Simulation summary

1. cubic C (space group Fd-3m), point defect Hf<sub>C</sub>, charge +1, spin 1/2, about Cs symmetry, nucleus: C with 4 C at 1.49 to 1.58 Å and 1 Hf at 2.54 Å, 1.49 Å from the atom with the most spin, mean of 2 alike: HSE ¹³C isotropic hyperfine parameter a<sub>iso</sub> -6.99 MHz, b(¹³C) (where A∥ = a + 2b) 3.00 MHz, Voronoi spin population of the atom 0.015 electrons, spin-up minus spin-down s occupation in the atom's PAW sphere -0.001 electrons, atomic p spin population ρ<sub>p</sub> (PAW sphere) 0.006 electrons
2. HfO2 (space group Pca21), polar orthorhombic structure, axes b < c < a, in shear on (001) along [010], other stresses relaxed: r²SCAN Cauchy shear stress at 1.4% shear strain 1.40 GPa, Cauchy shear stress at 3.5% shear strain 3.47 GPa, Cauchy shear stress at 7% shear strain 6.75 GPa, Cauchy shear stress at 8.8% shear strain 8.23 GPa, Cauchy shear stress at 10.5% shear strain 9.42 GPa, Cauchy shear stress at 10.9% shear strain 9.55 GPa
3. amorphous Ga-Zn oxide (Ga:Zn = 1:1), O atom (bonded to 1 Ga and 2 Zn; 3.42 Å from the defect) at an O vacancy (charge +2; the missing O was bonded to 1 Ga and 2 Zn; nearest metals Ga at 2.3 Å, Zn at 2.4 Å, Zn at 2.9 Å, Ga at 2.9 Å and Ga at 3.1 Å): r²SCAN (remark: such values missed their lab check; a learned potential made the glass) ¹⁷O quadrupolar coupling constant C_Q 5.07 MHz, electric-field-gradient (EFG) asymmetry η 0.34
4. (0001) slab in vacuum with 7 cation layers cleaved from bulk wurtzite GaN (space group P6_3mc), 2×2 cell, 3 OH⁻ on the positive face and 3 H⁺ on the negative face, 1 Al substituting Ga per 35 Å² cell, dopants in the middle layers: LDA on r2SCAN+rVV10 geometries (remark: not checked against measurements; sensitive to the arrangement of H; its sign can depend on which middle layer the dopants took) Δ[E<sub>vac</sub>(+P face) − E<sub>vac</sub>(−P face)] on doping 0.05 eV
5. reaction [Hf(H<sub>3</sub>SiO<sub>4</sub>)<sub>2</sub>(OH)<sub>2</sub>(H<sub>2</sub>O)<sub>2</sub>](aq) ⇌ [Hf(H<sub>3</sub>SiO<sub>4</sub>)<sub>2</sub>(OH)<sub>3</sub>(H<sub>2</sub>O)]⁻(aq) + H⁺(aq), ligand, in any protonation state: silicate: PBE0-D3(BJ)/SMD//B3LYP-D4 with 12 explicit outer waters (remark: the same calculation in ωB97M-V/SMD missed its lab check; the method's mean absolute error on like measurements is 2.2 log units) pK_a at 25 °C 4.3
6. orthorhombic ZrSi<sub>2</sub> (space group Cmcm), point defect Au<sub>Zr</sub>: RPBE on r2SCAN geometries (remark: not checked against measurements) defect formation energy of dissolved Au, chemical potentials fixed by bulk Au and bulk Zr 3.80 eV
7. GaP, point defect Sn<sub>P</sub>, charge +1, spin 1, about C3v symmetry, nucleus: P with 4 Ga at 2.34 to 2.36 Å, 3.9 Å from the atom with the most spin, mean of 3 alike: HSE (remark: the ground state is unsure; the isotropic part lacks core polarization) A<sub>iso</sub>(³¹P) 3.56 MHz, axial hyperfine parameter b of phosphorus-31 (with A∥ = a + 2b) 3.44 MHz
8. O vacancy with Mg in place of Hf beside it near the interface of amorphous HfO2 on amorphous SiO2, within non-crystalline HfO<sub>2</sub>, 1.2 Å from interface no. 1: r²SCAN (remark: one site in one model; a metastable level in HSE06; the glass itself may hold the carrier; a nearby site is lower; a lower state of another sort isn't counted; the same calculation in HSE06 missed its lab check) (0/-1) charge transition level above the VBM of amorphous HfO<sub>2</sub> 4.41 eV, (-1/-2) charge transition level above the VBM of amorphous HfO<sub>2</sub> 3.82 eV
9. two α-In<sub>2</sub>Se<sub>3</sub>-type Al<sub>2</sub>Se<sub>3</sub> layers, the upper one fourfold side up and the lower one fourfold side down, sliding from AbBcA BaCcB to AbBcA CbAaC stacking, anion positions in capital letters, lowest atomic plane first: rev-vdW-DF2 (remark: the same calculation in r2SCAN+rVV10 missed its lab check; sensitive to the choice of valence shells) shear DW width (FK model) 4.47 nm
10. hydroxylated (001) face of monoclinic-phase ZrO<sub>2</sub> bearing 7.5 bridging OH groups per square nanometer, C atom (in C4H10AlO; bonded to 3 H and Al) of the adsorbed product of the step O-H* + AlMe2(OiPr) → O-AlMe(OiPr)* + CH4, surface coverage 0.93 nm⁻²: r2SCAN on r2SCAN+rVV10 geometries (remark: the product may have lower forms) Bader effective charge of carbon in the ground state -0.72 e, Bader charge of C with the core hole (hole charge included) -1.34 e, screening electrons gained by the adsorbate with the core hole (Bader count, which overstates charge transfer) 0.12
11. hydroxylated MgO(111), with 13.1 bridging OH per nm², reaction O-H* + Ti(NMe2)4 → O-Ti(NMe2)3* + HNMe2 (first ligand exchange), 0.91 nm² surface cell: r2SCAN+rVV10 (remark: this method missed its lab check on barriers; a higher saddle may lie on the way; crowded by its periodic images) transition-state energy above the adsorbed reactants 0.85 eV, E<sub>TS</sub> relative to the separated reactants 0.00 eV, backward activation energy from the adsorbed product complex 1.21 eV, overall energy barrier including desorption (largest rise from any state to a subsequent one) 0.85 eV
12. gaseous InH2Br, name: bromodihydridoindium: binary-encounter-Bethe (BEB) theory on G0W0 levels//ωB97X-D3(BJ) (remark: this method missed its lab check) maximum of the total ionization cross section σ<sub>ion</sub>(E) for electron collisions 9.57 Å²
13. amorphous indium gallium zinc oxide with an atomic ratio of In:Ga:Zn = 2:1:3, In atom (bonded to 5 O and 1 H; to 6 O without the defect; 2.19 Å from the defect) at an O vacancy holding two H (charge 0; as two H on metals; the missing O was bonded to 1 Ga and 3 Zn; nearest metals Zn at 1.9 Å, Zn at 2.0 Å, Zn at 2.5 Å, Ga at 3.2 Å and Zn at 3.3 Å): r²SCAN (remark: such values missed their lab check, which had only other elements; a learned potential made the glass) ¹¹⁵In nuclear quadrupole coupling constant (C_Q) -318 MHz, electric-field-gradient (EFG) asymmetry η 0.84
14. wurtzite AlN (space group P63mc), Hf on Al's site next to Si on Al's site, charge -1, spin 1/2, about Cs symmetry, nucleus: N with 1 Si at 1.87 Å and 3 Al at 1.90 to 1.92 Å, 3.95 Å from the atom with the most spin, mean of 2 alike: r2SCAN on HSE06 geometries (remark: in a test radical the isotropic part was over 25% off the all-electron value) ¹⁴N Fermi contact hyperfine constant 13.1 MHz, ¹⁴N dipolar HFCC A<sub>dip</sub> (A∥ = A<sub>iso</sub> + 2A_dip) 1.20 MHz
15. tetragonal MoSi<sub>2</sub> (space group I4/mmm), Ga<sub>i</sub> diffusion: r²SCAN Ga magnetic moment in the lowest-energy configuration 0 μB, relaxation volume in the lowest-energy state 21.1 Å³, closest Ga-Si contact in the lowest-energy structure 2.48 Å, closest Ga-Mo contact in the lowest-energy structure 2.59 Å
16. α-quartz GeO<sub>2</sub> (space group P3<sub>1</sub>21), point defect Se<sub>O</sub>: HSE (remark: the host's gap may be too narrow) (+2/+3) defect level above the top of the valence band 1.19 eV, (+2/+3) defect level below the bottom of the conduction band 4.40 eV, (+1/+2) defect level above the top of the valence band 1.56 eV, (+1/+2) defect level below the bottom of the conduction band 4.02 eV, (0/+1) defect level above the top of the valence band 2.09 eV, (0/+1) defect level below the bottom of the conduction band 3.50 eV
17. interstitial O near the interface of SiO<sub>2</sub> on the polar faces of GaN, 5.1 Å into the GaN from interface 2, the N face, (000-1), of GaN against SiO2, bonded to 4 Ga at charge +2, bonded to 3 Ga at charge -2, Fermi level at the VBM of GaN, against O2 molecules: r²SCAN (remark: one site in one model; not checked against measurements) E<sub>form</sub>(q = 0) 1.58 eV, E<sub>form</sub>(q = -1) 4.28 eV, E<sub>form</sub>(q = -2) 5.95 eV
18. bixbyite In<sub>2</sub>O<sub>3</sub>, Ge<sub>In</sub>–Mg<sub>In</sub> pair, charge +1, spin 1/2, on the In site with 6 O at a mean 2.18 Å and the In site with 6 O at a mean 2.19 Å, about C1 symmetry, nucleus: In with 6 O at 2.11 to 2.29 Å, 2.29 Å from the atom with the most spin: HSE (remark: a lower, rearranged state exists; the isotropic part lacks core polarization) smallest-magnitude principal component of the indium-115 hyperfine interaction -60.2 MHz, intermediate-magnitude principal value of the ¹¹⁵In hyperfine tensor -61.7 MHz, principal ¹¹⁵In hyperfine coupling constant of largest magnitude -68.0 MHz
19. SiH<sub>4</sub>(ads) → SiH<sub>3</sub>(ads) + H(ads) on NbSi<sub>2</sub>(10-12) (Si termination, I precoverage 5.2 nm⁻²), 1.53 nm² surface supercell: r2SCAN+rVV10//rev-vdW-DF2 (remark: the same calculation in rev-vdW-DF2 missed its lab check on clean surfaces' barriers; the layer rearranges into a higher form than its reference, and a lower one may exist; an adsorbed state may be short-lived; the surface itself rearranges) reverse reaction barrier with respect to separately adsorbed products 0.81 eV
20. bare zinc-blende ZnS(110), recoil ejection of Zn from the surface, Zn sitting 0.56 Å below the top atom, 3-fold coordinated to substrate S, one run after a 7.413 eV kick straight out along the normal, lateral cell area 1.22 nm², 0 K: r2SCAN molecular dynamics local magnetic moment in the atomic spheres of the Zn at 12.76 fs 0.00 μB, local magnetic moment in the atomic spheres of the Zn at 23.02 fs 0.00 μB, local magnetic moment in the atomic spheres of the Zn at 36.45 fs 0.00 μB, local magnetic moment in the atomic spheres of the Zn at 49.23 fs 0.00 μB, local magnetic moment in the atomic spheres of the Zn at 67.81 fs 0.00 μB, local magnetic moment in the atomic spheres of the Zn at 91.54 fs 0.32 μB
21. OH-terminated amorphous InGaZnO<sub>4</sub> (6.9 OH nm⁻²), band of the antisymmetric Si-Cl stretch of Cl bonded to Si (2 modes per cell) at the reacting site after the step O-Si(SiCl3)Cl2* + H2O → O-Si(SiCl3)Cl(OH)* + HCl (earlier: Si2Cl6 binds at O-H and loses Cl as HCl; SiCl3 = trichlorosilyl), 1.2 nm² supercell: r2SCAN+rVV10 (remark: one small patch, and a learned potential made the glass; the product may have lower forms) average length of the bonds undergoing the stretching vibration 2.048 Å, interatomic force constant along the bond axis, from the Cartesian Hessian 14.8 eV/Å²
22. amorphous LaAlO3, one Ne atom, at one cell's lowest site, centred 2.4 Å from the nearest atom of the undisturbed glass, closest contact Ne to O 2.60 Å: r2SCAN on r2SCAN+rVV10 geometries (remark: not checked against measurements; a learned potential made the glass) solution energy (relative to the free gas, negative if bound) 0.30 eV
23. indium zinc oxide (amorphous, 1 In per 5 Zn), Zn atom (bonded to 4 O; 3.69 Å from the defect) at an O vacancy holding one H (charge +1; as H on metal; the missing O was bonded to 1 In and 3 Zn; nearest metals Zn at 2.0 Å, Zn at 2.2 Å, In at 2.6 Å, Zn at 2.7 Å and Zn at 3.2 Å): r²SCAN (remark: such values missed their lab check; a learned potential made the glass) ⁶⁷Zn quadrupolar coupling constant C_Q 19.5 MHz, electric-field-gradient (EFG) asymmetry η 0.39
24. ZnO(10-10) (wurtzite), fluorinated, 11.9 F per square nanometre, surface Zn atom (bonded to 3 F and O, and to Cl of the adsorbate; 1.4 Å below the adsorbate-free surface's top heavy atom) beside intact adsorbed HfCl4, surface coverage 0.75 nm⁻²: r2SCAN ΔSCF on r2SCAN+rVV10 geometries (remark: its lab check passed, but had no case like this; the surface is metastable, as it has a lower form; its calibration, in a metal, may not carry over; at best metastable, as a reacted form is lower; a bond of the surface opens) Zn 2p3/2 binding energy (referenced to the vacuum level of the adsorbate-free surface, calibrated to one measured line) 1028.38 eV
25. ZrO<sub>2</sub>:Be (Pca2₁, 3.12% cation-site substitution, 1.56% of O sites vacant for charge balance), Zr<sub>31</sub>BeO<sub>63</sub> SQS (one configuration), (001) film strained biaxially by +2%, collective polarization reversal with role reversal of polar and spacer layers: r2SCAN+rVV10 average anion displacement during polarization switching, measured against the cations 0.442 Å, effective charge per anion over the polarization reversal path -1.93 e
26. O vacancy with added N near the amorphous Al<sub>2</sub>O<sub>3</sub>/amorphous InGaZnO<sub>4</sub> interface, within non-crystalline Al<sub>2</sub>O<sub>3</sub>, 1.4 Å from interface no. 2: HISS (remark: one site in one model; a nearby site is lower; a lower state of another sort isn't counted; a lower structure may be missing; the passivant doesn't stay bonded at the defect; includes a wider rearrangement of the stack; an unsure charge correction; not checked against measurements) N binding energy with E<sub>F</sub> at the valence band edge of a-InGaZnO<sub>4</sub> (free-atom reference, positive = bound) 8.36 eV, binding energy of N relative to a free N atom (positive if bound), Fermi level at midgap of amorphous InGaZnO<sub>4</sub> 3.10 eV
27. Ta(CH<sub>3</sub>O)<sub>4</sub>(NH)* → Ta(CH<sub>3</sub>O)<sub>4</sub>N* + H* on the N-terminated ε-TaN(10-11) surface: r2SCAN+rVV10//rev-vdW-DF2 (remark: the same calculation in rev-vdW-DF2 missed its lab check) reaction barrier measured from the adsorbed reactant 0.95 eV
28. pristine Al(111), ordered monolayer of the phosphonic acid C10H6F17O3P (R-PO(OH)2 → RPO3H* + ½ H2, R = 1H,1H,2H,2H-perfluorodecyl), packing density 3.63 molecules/nm², 1 per supercell: r2SCAN+rVV10 on rev-vdW-DF2 geometries (remark: not checked against measurements; a thicker slab binds a little more weakly) reaction energy per molecule relative to the uncoated surface and gas-phase molecules (negative = favorable) -3.27 eV
29. the reaction SiH3N(CH3)2* → SiH2N(CH3)2* + H* on Ni/Si-terminated NiSi(111) precovered with 1.9 dmap per nm², 1.54 nm² cell, dmap: 1-dimethylamino-2-propoxide: RPBE//rev-vdW-DF2 (remark: an adsorbed state may be short-lived; the layer has a lower arrangement that the search missed) reaction barrier measured from the adsorbed reactant 0.33 eV
30. an O vacancy near the interface of monoclinic ZrO2(001) on amorphous SiO2, 1.9 Å into the amorphous SiO2 from interface 2, at a site bonded to 2 Si: HISS (remark: one site in one model; not converged with the cell's size; the same calculation in HSE06 missed its lab check) effective correlation energy U_eff at charge state +1 -3.45 eV
31. SiCl<sub>4</sub>* → SiCl<sub>3</sub>* + Cl* over Si-terminated CoSi<sub>2</sub>(111) in the presence of 0.7 iPr-DAD per nm², 1.49 nm² cell, iPr-dad: 1,4-diisopropyl-1,4-diazabutadiene: rev-vdW-DF2 transition-state Si–Cl bond length for the bond being broken 2.20 Å, magnitude of the imaginary vibrational wavenumber at the saddle point, slab kept rigid 69 cm^-1, net Bader charge of the adsorbate at the transition state -0.56 e, ZPE correction to E<sub>a</sub>,fwd -0.04 eV
32. alpha-Al<sub>2</sub>O<sub>3</sub>, point defect Ir<sub>Al</sub>, charge -3, spin 1/2, about C1 symmetry, nucleus: Al with 3 O at 1.79 to 1.81 Å, 2.34 Å from the atom with the most spin: HSE (remark: this charge is never the stable one; the sign means little, as η is near 1) quadrupole coupling constant C<sub>Q</sub>(²⁷Al) 4.67 MHz, EFG asymmetry (V<sub>xx</sub> − V<sub>yy</sub>)/V<sub>zz</sub> 0.92